Computed values

revPBE gives Ga₃V₃N₈ (P-6) (+1.6% uniaxial strain parallel to [11-20]) (remark: doubtful: it includes the strain energy of another functional's geometry) a strain energy of -1.374 meV atom⁻¹.

PET-OMAD-S (machine-learned potential) gives spinel ZnSc₂O₄ (under biaxial strain of +2% in the (001) plane, other dimensions fixed) a strain energy of 9.873 meV atom⁻¹ and a mean in-plane normal stress in the tension-positive convention of 6.451 GPa.

MACE-MPA-0 (machine-learned potential) predicts that L12 NiAu₃ (+1.5% uniaxial strain parallel to [110]) has a strain energy of 1.004 meV atom⁻¹ and a longitudinal stress in uniaxial tension (+) or compression (−) of 1.241 GPa.

GGA-PBEsol gives hexagonal Li₃P (P6₃/mmc) ((11-20) biaxial strain, ε = +0.5%) a strain energy of 0.221 meV atom⁻¹ and a mean in-plane normal stress in the tension-positive convention of 0.509 GPa.

optB88-vdW predicts that CdHgSe₂ (P3m1) (+1.2% uniaxial strain parallel to [1-100]) has a strain energy of 0.410 meV atom⁻¹ and a longitudinal stress in uniaxial tension (+) or compression (−) of 0.378 GPa.

PBEsol+D3(BJ) predicts that ZB InAs ((111) biaxial strain, ε = -1.2%) has a strain energy of 2.949 meV atom⁻¹ and a mean in-plane normal stress in the tension-positive convention of -1.458 GPa.

MACE-MPA-0 (machine-learned potential) gives BaCl₂ (Pnma) ((100) biaxial strain, ε = -0.75%) a strain energy of 0.513 meV atom⁻¹ and a mean in-plane normal stress in the tension-positive convention of -0.362 GPa.

GGA-PBE predicts that SiC (Pmm2) (+1.2% biaxial strain in the (010) plane) (remark: doubtful) has a strain energy of 3.669 meV atom⁻¹.